Zr2TaSi2(100) (P4/mbm, no. 127), 10.2 Å slab by r²SCAN+SOC (remark: doubtful: it includes the strain energy of another functional's geometry) -> surface energy 2.70 J/m²
YbCuSb2 (P4/nmm) by r²SCAN+D4 -> density of states within about 0.2 eV of the Fermi level 0.307 states/eV per atom